First-principles data

Q: What does harmonic transition-state theory on r²SCAN+rVV10//rev-vdW-DF2 give for H2O(ads) → OH(ads) + H(ads) on Ru(0001) with 1.3 nm⁻² of preadsorbed 1,5-cyclooctadiene (1.59 nm² cell, cod: 1,5-cyclooctadiene) (remark: the same calculation in rev-vdW-DF2 missed its lab check on clean surfaces' barriers; any barrier to entering the layer is left out)?
A: The base-10 logarithm of the reaction probability per incident gas molecule at 300 °C, if not blocked by the layer is -2.2.

Task: estimate the harmonic transition-state theory on optB88-vdW//rev-vdW-DF2 result for the reaction (CH3)2NNH2* → N(CH3)2* + NH2* on Rh(111) precovered with 1.3 hfac per nm² (1.57 nm² cell, hfac: hexafluoroacetylacetonate) (remark: the same calculation in rev-vdW-DF2 missed its lab check on clean surfaces' barriers; any barrier to entering the layer is left out; may be too fast, as any rise to the separated fragments isn't counted).
Answer: base-10 logarithm of the reaction probability per incident gas molecule at 300 °C, if not blocked by the layer 0.0

Task: estimate the harmonic transition-state theory on rev-vdW-DF2 result for H2O2* dissociation to OOH* + H* on Cl/Mo(110) with 8.9 Cl atoms/nm² (supercell area of 1.12 nm²) (remark: this method missed its lab check on clean surfaces' barriers; only an estimate, as no saddle converged; may be too fast, as any rise to the separated fragments isn't counted; a reactant or product has no intact minimum).
Answer: base-10 logarithm of the reaction probability per incident gas molecule at 300 °C, if not blocked by the layer -8.1